According to r2SCAN+rVV10, a shorted capacitor of wurtzite GaN (0001) between W-ended WN(0001) electrodes (8 cation planes thick, NiAs-type WN strained to fit the film, single domain, at the interface that the polarization points toward) (remark: not checked against measurements; an interface reacted; the film reconstructed here) has a d(outermost film cations–first electrode plane) of 2.48 Å, a buckling of the interfacial electrode plane of 0.06 Å, a net Bader charge on the half of the electrode adjacent to the interface of 8.78 e/nm², an average net Bader charge of the outermost N in the film of -1.47 e and a maximum protrusion of film nitrogen beyond the film's outermost cations of 1.13 Å.

At the r2SCAN-D4//ωB97X-D3(BJ) level, the gas-phase dissociative ionization e⁻ + Zn(OiPr) → Zn⁺ + OiPr + 2 e⁻ (remark: not checked against measurements) shows a thermodynamic threshold (T = 0 K) of 10.78 eV.

At the ωB97M-V//ωB97X-D3(BJ) level, gas-phase bond cleavage in RuS3⁻ yielding RuS2 + S⁻ (remark: not checked against measurements; unsure, as CCSD(T) disagrees; the double hybrid and the other functionals disagree; a ground state's spin is unsure) shows a dissociation energy D_0 of 4.65 eV.

According to ωB97M-V//ωB97X-D3(BJ), the process e⁻ + InH(NH2) → InH⁻ + NH2 (DEA, gas phase) (remark: not checked against measurements) has a thermodynamic threshold (T = 0 K) of 1.39 eV.

According to HSE06, interstitial Ag in α-quartz SiO2 (space group P3221) (in its lowest form at each charge) (remark: the supercell may bias an open shell's anisotropy; not checked against measurements) has a dΔE_f/dε for (001) in-plane biaxial strain (positive in tension), q = +2, εF = 0 at the VBM of -48 meV/%, a dE_f/dε for uniaxial stress ∥ [100] (ε > 0 in tension, q = +2, EF = E_VBM, min. over orientations) of -39 meV/% and a max. dE_f/dε over orientations (uniaxial stress ∥ [100], tensile ε > 0, q = +2, EF = E_VBM) of 9 meV/%.

According to r2SCAN on HSE06 geometries, an Au_{i} center in β-silicon nitride (space group P63/m) (charge 0, spin 1/2, about C3h symmetry, nucleus: Si with 4 N at 1.73 to 1.74 Å, 3.96 Å from the atom with the most spin, mean of 6 alike) has a local spin population from Voronoi analysis of 0.002 electrons.

According to r²SCAN, an extra Mo atom in amorphous MoN (relaxed from the largest voids, mean over sites) (remark: a learned potential made the glass) has a Mo Bader charge at the local minimum of 1.33 e, a Mo Bader volume at the local minimum of 12.3 Å3, a magnetic moment of Mo at rest of 0.0 Bohr magnetons and a nearest-neighbour distance from Mo at its equilibrium position of 2.03 Å.

According to r2SCAN + T-matrix and Boltzmann transport, B on N's site in wurtzite GaN (space group P63mc) (charge +4, B relaxed off the site, like an interstitial beside a vacancy, no free-carrier scattering, 1e20 defects/cm³) (remark: this method missed its lab check on dopants that give free carriers; rough, as a distortion around the defect is nearly unstable) has an average phonon-defect scattering rate at 1 THz due to the mass difference only of 9.2e-05 ns⁻¹, an average phonon-defect scattering rate at 1.5 THz due to the mass difference only of 0.00045 ns⁻¹, an average phonon-defect scattering rate at 2 THz due to the mass difference only of 0.0014 ns⁻¹, an average phonon-defect scattering rate at 3 THz due to the mass difference only of 0.0069 ns⁻¹, an average phonon-defect scattering rate at 4 THz due to the mass difference only of 0.026 ns⁻¹ and an average phonon-defect scattering rate at 6 THz due to the mass difference only of 0.044 ns⁻¹.

According to r2SCAN+rVV10, Hf0.75Zr0.25O2:Ba (3.12 cat%) in the monoclinic P21/c phase with compensating V_O on 1.56% of sites (fully relaxed Hf23Zr8BaO63 supercell, one special quasi-random structure) has a mean Born effective charge on Ba atoms of 2.88 e, a mean Born effective charge on Hf atoms of 5.15 e, a mean Born effective charge on Zr atoms of 5.21 e and a mean Born effective charge on O atoms of -2.59 e.

At the PBEsol on r2SCAN geometries level, glide on (10-11) with slip vector 1/3[-12-10] in Zr (zirconium) (space group P63/mmc) (remark: not checked against measurements) shows a γ_usf, relaxed parallel as well as perpendicular to the slip plane of 601 mJ/m².

According to scalar-relativistic Hartree-Fock, a pair of neutral Si and Ir atoms in vacuum (lowest electronic state found, head-on collision, vs. center-of-mass energy) (remark: not checked against measurements) has an internuclear separation at closest approach for E = 1000 eV of 0.571 Å and an internuclear separation at closest approach for E = 3000 eV of 0.4001 Å.

At the RPBE//rev-vdW-DF2 level, the dissociation step *CH2C → *CH2 + *C on the (111) facet of Rh (remark: not checked against measurements) shows a reaction energy with each species adsorbed separately of 0.62 eV.

According to harmonic transition-state theory on optB88-vdW//rev-vdW-DF2, the reaction tmeda* → CH3N(CH2)CH2CH2N(CH3)CH3* + H* on Co/Si-terminated CoSi(100) (tmeda: tetramethylethylenediamine) (remark: the same calculation in rev-vdW-DF2 missed its lab check on barriers) has a log10 of the forward rate constant in s⁻¹ at 200 °C of 4.7, a log10 of the forward rate constant in s⁻¹ at 300 °C of 6.2, a log10 of the forward rate constant in s⁻¹ at 400 °C of 7.2, a 300 °C reverse rate constant per site at unit coverages, log10(k/s⁻¹) of 8.2 and a log10 of the probability of reaction per surface impingement from the gas at 300 °C of 0.0.

According to LAK ΔSCF on r2SCAN geometries, a Zn atom (neighbours O at 1.89, 2.16, 2.19 and 2.29 Å; H at 1.63 Å; nearest metal In at 2.92 Å; 1.63 Å from the defect) at interstitial H (charge -1; as H on metal; nearest metals Zn at 1.6 Å, In at 2.0 Å, Zn at 3.2 Å, Zn at 3.3 Å and In at 3.7 Å) in amorphous InGaZnO4 of low density (5.53 g/cm³) (remark: not checked against measurements; a learned potential made the glass; usually not the lowest form at this charge; without the cell's charged background, about 0.2 eV higher per unit of positive charge) has a Zn 2p XPS binding energy shift vs. the mean over Zn atoms in the defect-free film of -0.07 eV.

At the GGA-PBEsol level, a free-standing 0.99 nm thick (0001) film of Co (space group P63/mmc) (5 atomic layers) shows an optimized spacing between layers 1 and 2, counted from the top surface of 1.926 Å, an optimized spacing between layers 2 and 3, counted from the top surface of 1.994 Å and an optimized spacing between layers 3 and 4, counted from the top surface of 1.994 Å.

According to RPBE//r2SCAN+rVV10, the reaction C4H9S* → C4H9* + S* at a full inhibitor layer of butanethiol (bound by BuSH → C4H9S* + ½ H2; 5.9 per nm²) on bare Mo(110) slab (cell footprint 1.54 nm²) (remark: r2SCAN+rVV10 missed its lab check on layers' densities and losses; the products may lie far above their lowest places) has a reaction energy ΔE, products in the adsorbed state of 0.48 eV.

At the PW6B95-D3(BJ)//ωB97X-D3(BJ) level, the gas-phase complex formed between WF6 and (CH3)3CNH2 before protolysis releases HF and leaves W((CH3)3CNH)F5 (in the singlet electronic state) (remark: not checked against measurements) shows an enthalpy at 298 K with respect to the infinitely separated reactants of -55.0 kJ mol⁻¹.

According to ωB97X-D3(BJ), the transition state of the gas-phase ligand exchange Rh(acac)3 + BH3 → RhH(acac)2 + BH2OC(CH3)(CHC(CH3)(O)) (singlet path, step 2 of 2; acac: acetylacetonate) has a d(Rh–O) for the bond broken by the reaction of 2.12 Å, a Mayer bond order (MBO) of the Rh–O bond cleaved during the reaction of 0.28, a d(B–H) for the bond broken by the reaction of 2.89 Å, a Mayer bond order (MBO) of the B–H bond cleaved during the reaction of 0.00, a Rh–H distance (bond formed in the reaction) of 1.52 Å and a Rh-H Mayer bond order (bond formed by the reaction) of 0.95.

According to PBEsol on r2SCAN geometries, W on Ta's site in amorphous Ru50Ta50 (mean over sites) (remark: not checked against measurements; a learned potential made the glass; only 1 site gave a value; sites were chosen for an easy hop of the host's atom) has a binding energy with an adjacent tantalum vacancy, positive when binding is favorable of -0.02 eV.

At the ωB97X-D3(BJ) level, the reactant complex of the gas-phase abstraction Ru(PhEt)(chd) + H → Ru(cyclo[C(CH2CH2)CHCHCHCHCH])(chd) + H2 (doublet; PhEt: ethylbenzene, chd: 1,3-cyclohexadiene) shows a S − S(separated reactants) at 298 K and 1 bar of -73.9 J/(mol K), a net charge of the first reactant fragment from Hirshfeld population analysis of -0.03 e and a net unpaired spin population on the atoms from the first reactant of 0.04.

At the B3LYP-D4/C-PCM level, the oxidation of the Ge-H bond in the SiGe cluster model Ge(SiH3)3-H by aqueous peracetic acid (concerted oxidation with 3 additional explicit waters, etchant concentration 1 mol L⁻¹) (remark: this method missed its lab check; B3LYP-D4 and ωB97M-V disagree, so the saddle may be misplaced; ωB97M-V's barriers for Ge and SiGe are far above those from measured etch rates) shows a rise in G at 25 °C evaluated between the same two points as the ωB97M-V barrier of 89.0 kJ mol⁻¹.

According to r2SCAN+rVV10, wurtzite Al0.67Sc0.33N co-doped with Si on 2.08% of cation sites and C on 2.08% of anion sites (fully relaxed Al31Sc16SiCN47 supercell, one special quasi-random structure) (remark: this method missed its lab check) has an in-plane optical dielectric constant (perpendicular to c) of 5.04 and an εzz^∞ (z ∥ c) of 5.30.

According to r2SCAN on r2SCAN+rVV10 geometries, a surface Ti atom (bonded to 5 O, and to N of the adsorbate; 1.5 Å below the adsorbate-free surface's top heavy atom) beside intact adsorbed SiMe3(NMe2) on surface-hydroxylated anatase TiO2(001) (4.7 OH_t/nm²) (at a coverage of 0.78/nm²) (remark: the real surface's full reconstruction is left out; at best metastable, as a reacted form is lower) has a ground-state q_Bader(Ti) of 2.31 e and a final-state Bader charge of Ti, including the core-hole charge of 2.09 e.

At the r²SCAN level, vacancy-mediated migration of Si in TaC (tantalum carbide) (space group Fm-3m) (Ta-site substitutional–vacancy pair, vacancy also on the Ta site) (remark: not checked against measurements) shows a solute–vacancy binding energy (positive = attractive) of 0.15 eV.

At the PBE0-D3(BJ) level, the gas-phase reaction MoCl3(OiPr)2 → MoCl3(OiPr) + OiPr (remark: not checked against measurements) shows a BDE at 298 K of 256.9 kJ mol⁻¹ and a reaction entropy ΔSr (298 K, 1 bar) of 206 J/(mol K).

At the PBE0-D3(BJ)//ωB97X-D3(BJ) level, gaseous CH2=C=O (name: ketene) shows a vertical IE of 9.71 eV and an adiabatic ionization energy of 9.53 eV.

According to DD-PBE0, diffusion of the As interstitial or interstitialcy along the Σ5 (001) twist grain boundary in diamond-cubic Si (defect charge 0) (remark: not checked against measurements) has a ΔE_seg (reference: same defect in bulk Si, < 0 favors segregation) of -1.96 eV.

At the r²SCAN level, Al at the coincidence interface of Rh(111) with Al-terminated α-Al2O3(0001) (substituting on the most compressed Rh site, one solute atom per 0.75 nm², matched at 3:1 surface cells, rotated by 30°, Al2O3 strained by -2.2% and -2.2%) (remark: not checked against measurements; an idealized interface, with no sites tried inside the Al2O3; the cell's two interfaces act on each other across the thin layer; the host has moments that may be an artifact) shows a segregation energy relative to a substitutional site in bulk Rh (negative = favorable segregation) of -0.05 eV.

According to ωB97M-V//ωB97X-D3(BJ), the process SeF6(g) + e⁻ → SeF5(g) + F⁺(g) + 2e⁻ (remark: not checked against measurements) has a thermodynamic threshold (T = 0 K) of 21.05 eV.

According to optB86b-vdW on r2SCAN geometries, vacancy-mediated migration of Mo in Ta (tantalum) (space group Im-3m) (Ta-site substitutional–vacancy pair, vacancy also on the Ta site) (remark: not checked against measurements) has an Em (3D) of 1.30 eV, an E_saddle,max (solute hops) − E_min (solute–vacancy pair) of 1.30 eV and a solute–vacancy binding energy (positive = attractive) of 0.11 eV.

According to RPBE on r2SCAN+rVV10 geometries, a shorted capacitor of wurtzite AlN (0001) between Ag(111) electrodes (8 cation planes thick, fcc Ag strained to fit the film, abrupt single-domain model) (remark: the same calculation in HSE06 missed its lab check; the electrode is strained by up to 5.3%; an electrode reconstructed) has an EC − EF at the interface that the polarisation points away from of 3.37 eV, a Φn (P pointing toward the interface) of 2.18 eV, a hole barrier height for polarization directed away from the interface of 0.94 eV and a φBp at the interface where P points from the film into the electrode of 2.13 eV.

According to r²SCAN, the bcc-W Σ25(430) STGB with tilt axis [001] (remark: not checked against measurements) has a work of separation of 5.46 J m⁻².